According to GGA-PBEsol, InAgY₄ in P4/mmm has a density of states within about 0.2 eV of the Fermi level of 1.304 states/eV per atom, a shear modulus (Hill average) of 28.86 GPa, a Young's modulus (Hill average) of 73.83 GPa, an elastic constant C11 of 81.78 GPa, an elastic constant C12 of 34.11 GPa and an elastic constant C13 of 48.25 GPa.